- Al4 Cr4 Nb1 V3 (space group P-3m1, trigonal): DFT-r2SCAN (remark: the magnetic order is undecided) largest atomic magnetic moment 3.14 μB, μ0M 0.26 T, modulus of the electron spin polarization P(EF) 81 %